DFT results

Crystal	Space group	Case	Theory	Mean outward displacement of first-shell atoms from the defect site [Å]	Largest displacement of a host atom [Å]
RuCoAl2	Fm-3m	neutral Al vacancy, 32-atom cell	DFT (PBEsol)	-0.048	0.108